Computed values

[r2SCAN] LuNaSSe (space group I41md): electron effective mass = 0.37 mₑ
[LDA] TeMoO6 (space group P4/mbm) (remark: doubtful): electron effective mass = 0.18 mₑ
[PBE] chalcopyrite AgAlTe2: electron effective mass = 0.10 mₑ
[PBE] Na4TeO5 (space group P-1, triclinic): electron effective mass = 0.43 mₑ